Simulation summary

interstitial O in amorphous InGaZnO4 of low density (5.53 g/cm³), at a site where it rests at charge 0 as a peroxide ion, with O bonded to Zn at 1.96 Å, In at 2.13 Å, and O bonded to In at 2.18 Å, In at 2.24 Å, In at 2.33 Å, Fermi level at the conduction band minimum, against ½O2 | HISS (remark: a learned potential made the glass; not checked against measurements, and a related check on crystals missed; one site in one model; includes a lasting rearrangement of the glass) | formation energy of the defect in the -2 charge state -1.57 eV
amorphous In-Ga-Zn oxide (In:Ga:Zn = 1:1:2), O atom (bonded to 2 Ga and 2 Zn; to 2 Ga and 1 Zn without the defect; 2.92 Å from the defect) at an O vacancy (charge 0; the missing O was bonded to 2 In and 2 Zn; nearest metals Zn at 1.7 Å, In at 2.2 Å, In at 2.6 Å, Zn at 3.0 Å and Ga at 3.1 Å) | DFT (r2SCAN) (remark: not checked against measurements; a learned potential made the glass; with the core hole its sign may differ) | initial-state O 1s core-level shift (CLS) from the mean O binding energy in the defect-free film 0.48 eV | O 1s binding energy shift in the initial-state approximation, relative to the same atom without the defect 0.50 eV
monoclinic hafnia [P2₁/c], carbon replacing oxygen paired with silicon replacing hafnium, charge +1, spin 1/2, on the O site with 4 Hf at a mean 2.20 Å, about C1 symmetry, nucleus: Si with 3 O at 1.64 to 1.67 Å and 1 C at 1.85 Å, part of the defect, 1.85 Å from the atom with the most spin | r2SCAN on HSE06 geometries (remark: this charge is never the stable one; the isotropic part lacks core polarization) | ²⁹Si isotropic hyperfine coupling constant 42.8 MHz | A_dip(²⁹Si) (A∥ = A_iso + 2A_dip) -3.35 MHz
H₃PO₄ + GeH₂(OH)(SiH₃) → H₂O + P(O)(OH)₂(OGeH₂SiH₃) (in water), purely implicit solvation in pure water, undissociated molecules at 1 M | DLPNO-CCSD(T)/CBS//B3LYP-D4 plus ωB97M-V/SMD solvation (remark: checked against only a few measurements) | ΔG_rxn at 25 °C -14.5 kJ/mol
the gas-phase dissociation RuH(CO)⁺ → Ru(CO)⁺ + H | ωB97M-V//ωB97X-D3(BJ) (remark: not checked against measurements) | E_diss at 0 K 2.31 eV
clean tungsten (110) surface, reaction WCl5 → WCl4* + Cl* at a full inhibitor layer of (dimethylamino)trimethylsilane (bound by SiMe3(NMe2) → SiC5H14N* + ½ H2; 2.0 per nm²), 1.48 nm² supercell, gas pressure 10 Pa | transition-state theory on optB88-vdW//r2SCAN+rVV10 (remark: not checked against measurements; from a constrained structure, not a true saddle; the inhibitors move aside, over an unknown barrier; with estimated vibrations) | Arrhenius activation energy of the surface reaction starting from the adsorbed state at 400 °C 0.50 eV | log10(k/s⁻¹) from the adsorbed state at 400 °C 9.5 | log10 of the forward turnover frequency in s⁻¹ at 400 °C, neglecting the reverse reaction 4.0
ferroelectric orthorhombic phase of ZrO₂ with 12.5% Ge on cation sites, the dopants filling neighbouring cation layers perpendicular to [100] one after another, uniform P → −P switching, O through the cation planes via Pbcm, unstressed Zr₂₈Ge₄O₆₄ cell | DFT (r2SCAN) (remark: the same calculation in r2SCAN+rVV10 missed its lab check; real films switch at far lower fields) | intrinsic coercive field for forward switching, from the steepest slope of the energy path 16.1 MV/cm | ideal coercive field from the steepest point of the switching energy profile, backward 16.7 MV/cm
a 5-atom Ta cluster on hydroxylated α-Al2O3(0001), with 15.3 bridging OH per nm², lowest form found, unreacted with the surface | DFT (PBEsol) (remark: the same calculation in r2SCAN+rVV10 missed its lab check; rests on an intact structure that is metastable against reacting with the surface) | E_b/n relative to isolated adatoms (positive = attractive) 4.08 eV | E_(N−1) + E_1 − E_N (adsorbed clusters and isolated adatom) 5.45 eV | energy per metal atom referenced to the bulk phase of the metal 3.22 eV | E_b = (E_slab + n E_atom − E_cluster/slab)/n 5.71 eV | splitting energy into 3-atom + 2-atom adsorbed clusters 7.03 eV
4H-silicon carbide [P6₃mc], phosphorus replacing carbon paired with an oxygen interstitial defect, lowest-energy structure taken separately for each charge | DFT (r2SCAN) (remark: not checked against measurements) | lowest diagonal component of the elastic dipole tensor in its principal axes, for charge state -1 and a Fermi level at the valence band edge (positive if it swells the crystal) 28.8 eV | intermediate principal value of the force dipole tensor (elastic dipole, positive for dilation of the crystal) in the -1 charge state, E_F at the valence band top 30.2 eV | maximum principal elastic dipole, charge -1, E_F − E_VBM = 0 (positive for expansion) 35.5 eV
Sn_2 on Ru(0001)-(2×2)-O (0.25 ML, hcp sites), minimum-energy configuration found, non-reacted with the surface | RPBE (remark: the same calculation in r2SCAN+rVV10 missed its lab check) | E_b/n relative to isolated adatoms (positive = attractive) -0.10 eV | E_(N−1) + E_1 − E_N (adsorbed clusters and isolated adatom) -0.21 eV | E_b = (E_slab + n E_atom − E_cluster/slab)/n 3.36 eV
IrAl [Pm-3m], nitrogen hopping between interstitial positions, highest-energy TS for 3D migration, N coordination: 2 Al + 3 Ir | DFT (r2SCAN) (remark: the real crystal is probably full of vacancies, unlike this ideal one; rough, from a coarse k-mesh) | relaxation volume 11.9 Å³
osmium [P6₃/mmc], I2 stacking fault on (0001), normal strain of +3% across the plane (positive = tensile), σ_⊥ held at the resulting value and its work included | LDA on r2SCAN geometries (remark: not checked against measurements) | fault energy per unit area 601 mJ/m²